Simulation summary

crystal, space group, method, result
pyrite platinum pernitride, -, r2SCAN, highest phonon frequency ω_max 970 cm^-1; average phonon frequency 541 cm^-1; TD derived from the average phonon frequency 1037 K; width of the widest forbidden frequency range between phonon bands 206 cm^-1; zero-point energy (ZPE) 100.5 meV/atom; constant-volume specific heat capacity at 298 K 0.197 J g⁻¹ K⁻¹
ZnAl2SiO6, "C2/c, no. 15", r2SCAN, highest phonon frequency ω_max 1228 cm^-1; highest Γ-point LO phonon wavenumber 1228 cm^-1; average phonon frequency 479 cm^-1; TD derived from the average phonon frequency 918 K; width of the widest forbidden frequency range between phonon bands 98 cm^-1; zero-point energy (ZPE) 89.0 meV/atom
calcium azide, "Fddd, no. 70", r2SCAN, highest phonon frequency ω_max 2258 cm^-1; highest Γ-point LO phonon wavenumber 2258 cm^-1; average phonon frequency 585 cm^-1; TD derived from the average phonon frequency 1122 K; width of the widest forbidden frequency range between phonon bands 730 cm^-1; zero-point energy (ZPE) 108.8 meV/atom
MgMnGa2O6, "R3, no. 146", r2SCAN+U, highest phonon frequency ω_max 716 cm^-1; highest Γ-point LO phonon wavenumber 705 cm^-1; average phonon frequency 406 cm^-1; TD derived from the average phonon frequency 779 K; width of the widest forbidden frequency range between phonon bands 20 cm^-1; zero-point energy (ZPE) 75.5 meV/atom